First-principles data

Within B3LYP, trigonal InSb2Se3 (P-3m1) is found to have a theoretical electronic gap between occupied and empty levels of 0.023 eV. A Ni-on-Pd substitution (NiPd) (site 2 of 4) in tetragonal PtPd9Bi2 (P4/mmm) (sublattice concentration 1/18) was studied in BEEF-vdW (remark: doubtful: it includes the strain energy of another functional's geometry), where its ΔE_sub equals 0.68 eV. Within optB88-vdW, a (110)-oriented tetragonal Ba4Mg5Y surface (P4/mmm) (8.7 Å thin film) is found to have an E_vac − EF of 1.47 eV. Within DFT-r2SCAN, the (10-10) surface of CaAs (P-62m) (4.5 Å film) is found to have a theoretical electronic band gap of 0.38 eV. Within PET-OMAD-S (machine-learned potential), tetragonal Ti4Rh5Al (P4/mmm) is found to have a bulk modulus K of 193 GPa. Within DFT-HSE06, a Zr-on-Hf substitution (ZrHf) in tetragonal YHfGe (P4/nmm) (sublattice concentration 1/8) is found to have a density of electronic states g(E) within roughly 0.4 eV on either side of the Fermi level of 0.560 states/eV per atom. Within DFT-PBEsol, a Zr-on-Al substitution (ZrAl) (4-fold site) in orthorhombic Ca2Al2O5 (Ima2) (sublattice concentration 1/8) is found to have a ΔE_sub of 1.88 eV. monoclinic K2HfZrO6 (Cm) was studied in RS-DDH, where its theoretical electronic band gap equals 6.17 eV. Within rVV10, a Li-on-Cu substitution (LiCu) in tetragonal LaCu2Sb2Se2O4 (I4/mmm) (sublattice concentration 1/8) is found to have a density of electronic states g(E) within roughly 0.4 eV on either side of the Fermi level of 0.308 states/eV per atom. a (100)-oriented tetragonal Au5Ag4 surface (I4/mmm) (8.6 Å thin film) was studied in DFT-PBEsol, where its surface energy σ equals 1.29 J m⁻². Within DFT-r2SCAN, monoclinic In3Al2NP4 (Cm) is found to have an a of 6.722 angstrom, a unit-cell parameter b of 19.57 angstrom and a lattice constant c of 3.930 angstrom. A Zn-on-Mg substitution (ZnMg) in monoclinic Mg2C3 (C2/m) (sublattice concentration 1/24) was studied in DFT-HSE06, where its theoretical widest gap in the density of states around EF equals 2.381 eV and its theoretical electronic gap between occupied and empty levels equals 2.381 eV.